Simulation summary

crystal	symmetry	system	method	remark	result
wurtzite BeO	P63mc	B on Be's site, net spin 0 μB at charge -3 and 1 μB at charge -4, in a metastable form at charge -3	DD-r2SCAN	the same atoms are lower as another defect; an unsure charge correction	transition level above valence band (-3/-4) 9.51 eV; transition level below conduction band (-3/-4) 2.20 eV
Al₇BN₈	#8	point defect Arᵢ, alloy with an ordered atomic arrangement	DD-RSH-CAM	the carriers may be the host's own; a lower state may be missing; the guest may have taken a host atom's site; this method missed its lab check	transition level above valence band (+4/+3) 0.63 eV; transition level below conduction band (+4/+3) 5.26 eV; transition level above valence band (+3/+2) 1.73 eV; transition level below conduction band (+3/+2) 4.17 eV; transition level above valence band (+2/0) 3.17 eV; transition level below conduction band (+2/0) 2.72 eV
C	Fd-3m	S on C's site next to interstitial C, in its lowest form at each charge	DD-r2SCAN	-	transition level above valence band (+2/+1) 0.49 eV; pressure coefficient of the transition level's height above the valence band (+2/+1) 0 meV/GPa; pressure coefficient of the transition level's depth below the conduction band (+2/+1) 5 meV/GPa
Ge-I	-	(Al_Ge–Al_Ge) defect complex, μ_tot(q = -1) = 1 μB, μ_tot(q = -2) = 0 μB	DD-r2SCAN	the pair isn't bound at some charges	transition level above valence band (-1/-2) 0.31 eV; transition level below conduction band (-1/-2) 0.39 eV
interstitial Cr in a-SiN:H with 20 at.% H	-	lowest-energy site per supercell, averaged over supercells	DD-PBE0 on r2SCAN geometries	not checked against measurements; the glass is a bond-switching model; the guest binds to a flaw of the glass in some cells	transition level above valence band (+3/+2) 0.55 eV; transition level above valence band (+2/0) 2.74 eV
diamond cubic Si	#227	(C_Si–Clᵢ) defect complex, spin magnetic moments of 1 and 0 μB in charge states 0 and -1, respectively, metastable in charge state 0	DFT-HSE06	it has rearranged away from the named sites	transition level above valence band (0/-1) 1.00 eV; transition level below conduction band (0/-1) 0.14 eV
wurtzite GaN	P63mc	Li on Ga's site next to interstitial H, in its lowest form at each charge	DFT-HSE06	not checked against measurements	transition level above valence band (+1/0) 0.11 eV; pressure coefficient of the transition level's height above the valence band (+1/0) -9 meV/GPa; pressure coefficient of the transition level's depth below the conduction band (+1/0) 47 meV/GPa
neighbouring Nb_W + P_Se defect pair in a free-standing 2H-WSe₂ monolayer	-	-	dielectric-dependent range-separated hybrid r2SCAN	depends on the cell's size; such values missed their lab check	transition level above valence band (0/-1) 0.84 eV; transition level below conduction band (0/-1) 1.73 eV; transition level relative to the vacuum level (0/-1) -4.92 eV
extra B atom at an interstitial site inside free-standing monolayer InSe	-	-	r2SCAN+rVV10	such values missed their lab check	transition level above valence band (+2/+1) -0.62 eV; transition level below conduction band (+2/+1) 2.70 eV; transition level relative to the vacuum level (+2/+1) -6.89 eV
CaF₂	#225	point defect La_Ca, spin magnetic moments of 1 and 0 μB in charge states 0 and -1, respectively, metastable in charge state -1	DFT-HSE06	-	transition level above valence band (0/-1) 9.43 eV; transition level below conduction band (0/-1) 0.02 eV
4H-SiC	-	(Ge_Si–V_C) defect complex, most stable geometry for each charge state	DFT-HSE06	not checked against measurements	transition level above valence band (+1/0) 1.73 eV; pressure coefficient of the transition level's height above the valence band (+1/0) -4 meV/GPa; pressure coefficient of the transition level's depth below the conduction band (+1/0) 7 meV/GPa
rutile (TiO₂)	-	point defect Pt_Ti, μ_tot(q = +1) = 1 μB, μ_tot(q = 0) = 0 μB	HISS	depends on the cell's size; this method missed its lab check	transition level above valence band (+1/0) 0.96 eV; transition level below conduction band (+1/0) 3.20 eV
CuAu-ordered GaAlAs2	P-4m2	interstitial Ni, an ordered alloy	r2SCAN with HSE06 band edges	a lower state may be missing; less sure for a partly filled d or f shell	transition level above valence band (+1/0) 0.43 eV; transition level below conduction band (+1/0) 1.41 eV
HfZrO4	Pc	Y on Zr's site next to interstitial H, net spin 1 μB at charge +1 and 0 μB at charge 0, in a metastable form at charge 0	DFT-r2SCAN	the same atoms are lower as another defect; one charge would lose its carrier to a band; the host itself traps this carrier about as well; this method missed its lab check	transition level above valence band (+1/0) -0.07 eV; transition level below conduction band (+1/0) 4.53 eV
wurtzite AlN	-	(B_Al–Hf_Al) defect complex, most stable geometry for each charge state	DFT-r2SCAN	the spin is unsure; not checked against measurements	transition level above valence band (0/-1) 4.45 eV; pressure coefficient of the transition level's height above the valence band (0/-1) 43 meV/GPa; pressure coefficient of the transition level's depth below the conduction band (0/-1) -1 meV/GPa
rhombohedral Sb₂Te₃	#166	point defect Bᵢ	DFT-HSE06	an unsure finite-size correction; a charge may not be stable; a lower state may be missing; spin-orbit coupling matters here, and is left out; this method missed its lab check	transition level above valence band (+3/+1) 0.12 eV
beta-Si3N4	P63/m	Al on Si's site next to Mg on Si's site, in its lowest form at each charge	HSEsol	the pair may not be bound; not checked against measurements	transition level above valence band (-1/-2) 1.56 eV; pressure coefficient of the transition level's height above the valence band (-1/-2) 24 meV/GPa; pressure coefficient of the transition level's depth below the conduction band (-1/-2) -11 meV/GPa
α-quartz SiO₂	#154	(As_Si–C_O) defect complex, μ_tot(q = +2) = 1 μB, μ_tot(q = +1) = 0 μB	DFT-r2SCAN	it has rearranged away from the named sites; the same atoms are lower as another defect; this method missed its lab check	transition level above valence band (+2/+1) 0.30 eV; transition level below conduction band (+2/+1) 6.31 eV
monoclinic ZrO₂	-	point defect Mn_Zr, μ_tot(q = 0) = 3 μB, μ_tot(q = -1) = 4 μB	HISS	this method missed its lab check	transition level above valence band (0/-1) 2.04 eV; transition level below conduction band (0/-1) 4.09 eV
zinc-blende CdTe	-	point defect Rh_Cd	DFT-HSE06	spin-orbit coupling matters here, and is left out; less sure for a partly filled d or f shell	transition level above valence band (0/-1) 1.22 eV; transition level below conduction band (0/-1) 0.35 eV
HfO2	Pca21	Mg on Hf's site, net spin 1 μB at charge -1 and 0 μB at charge -2	HISS	one charge is never the lowest (negative U); this method missed its lab check	transition level above valence band (-1/-2) 1.71 eV; transition level below conduction band (-1/-2) 5.26 eV
Ga₃AlP₄	#215	point defect Re_Ga, alloy with an ordered atomic arrangement	G0W0@r2SCAN + r2SCAN relaxation energies	spin-orbit coupling matters here, and is left out; less sure for a partly filled d or f shell; not converged with the cell's size; not checked against measurements	transition level above valence band (+1/0) 0.76 eV; transition level above valence band (0/-1) 2.00 eV
Nb on Te's site in free-standing monolayer 2H-MoTe2	-	-	rev-vdW-DF2	such values missed their lab check	transition level above valence band (+1/0) 0.60 eV; transition level below conduction band (+1/0) 0.51 eV; transition level relative to the vacuum level (+1/0) -4.48 eV; transition level above valence band (0/-1) 0.85 eV; transition level below conduction band (0/-1) 0.26 eV; transition level relative to the vacuum level (0/-1) -4.23 eV
Si₂CN₄	#41	point defect Rh_Si	DD-RSH-CAM	less sure for a partly filled d or f shell; a charge may not be stable; an unsure finite-size correction; the carriers may be the host's own	transition level above valence band (-4/-5) 7.40 eV; transition level below conduction band (-4/-5) 0.06 eV
sapphire (Al₂O₃)	-	(Ca_Al–Si_Al) defect complex, most stable geometry for each charge state	DFT-HSE06	not checked against measurements	transition level above valence band (+1/0) 0.71 eV; pressure coefficient of the transition level's height above the valence band (+1/0) -4 meV/GPa; pressure coefficient of the transition level's depth below the conduction band (+1/0) 56 meV/GPa
zircon (ZrSiO₄)	-	vanadium replacing Si	DFT-HSE06	less sure for a partly filled d or f shell; the host's gap may be too narrow; this method missed its lab check	transition level above valence band (+1/0) 3.19 eV; transition level below conduction band (+1/0) 3.27 eV; transition level above valence band (0/-1) 4.12 eV; transition level below conduction band (0/-1) 2.34 eV
Si_Sn in a puckered SnS single layer without substrate	-	-	rev-vdW-DF2	the same atoms are lower as another defect; such values missed their lab check	transition level above valence band (+2/+1) -0.20 eV; transition level below conduction band (+2/+1) 1.71 eV; transition level relative to the vacuum level (+2/+1) -4.99 eV; transition level above valence band (+1/0) 0.17 eV; transition level below conduction band (+1/0) 1.33 eV; transition level relative to the vacuum level (+1/0) -4.62 eV
Ge₄Se₃S	#2	point defect Si_Se, ordered alloy, Wyckoff position 2i, coordinated by 3 Ge at an average distance of 2.57 Å	DFT-HSE06	a charge may not be stable	transition level above valence band (+4/+2) 0.13 eV; transition level below conduction band (+4/+2) 1.33 eV; transition level above valence band (0/-1) 0.58 eV; transition level below conduction band (0/-1) 0.88 eV; transition level above valence band (-1/-2) 0.60 eV; transition level below conduction band (-1/-2) 0.87 eV
InGaZnO₄	#10	(Si_Ga–V_In) defect complex, cation-ordered structure, In site coordinated by 6 O, average distance 2.19 Å, total magnetic moment 2 μB for q = +2 and 1 μB for q = +1	HISS	the same atoms are lower as another defect; this method missed its lab check	transition level above valence band (+2/+1) 1.12 eV; transition level below conduction band (+2/+1) 2.92 eV
rutile SnO2	P42/mnm	Re on Sn's site, net spin 0 μB at charge +3 and 1 μB at charge +2	HISS	this method missed its lab check	transition level above valence band (+3/+2) 0.75 eV; transition level below conduction band (+3/+2) 3.30 eV
ceria (CeO₂)	#225	point defect K_Ce	r2SCAN with HSE06 band edges	r2SCAN misplaces the host's 4f levels; the host's gap may be too narrow; the carriers probably lie mostly on the host's atoms	transition level above valence band (+1/-1) 1.09 eV; transition level below conduction band (+1/-1) 2.54 eV; transition level above valence band (-1/-3) 1.18 eV; transition level below conduction band (-1/-3) 2.45 eV
wurtzite ZnO	P63mc	In on Zn's site next to interstitial H, net spin 1 μB at charge +1 and 0 μB at charge 0, in a metastable form at charge +1	DD-r2SCAN	one charge is never the lowest (negative U); the pair isn't bound at some charges	transition level above valence band (+1/0) 1.69 eV; transition level below conduction band (+1/0) 1.66 eV